Compound  System  Method  Remark  Shortest Ni–Si bond length between adsorbate and surface [angstrom]  Shortest bond from adsorbate Ni to surface Ni [angstrom]  Shortest C–Ni bond length between adsorbate and surface [angstrom]  Longest Ni-C bond length in the adsorbate [angstrom]  Longest C-O bond length in the adsorbate [angstrom]
Ni(CO)4 adsorbed on the mixed nickel/silicon-terminated (111) face of NiSi already covered with 2.6 hydrogen atoms per square nanometer  1.16 nm² cell  rev-vdW-DF2  an adsorbed state may be short-lived  2.48  2.54  1.84  2.09  1.17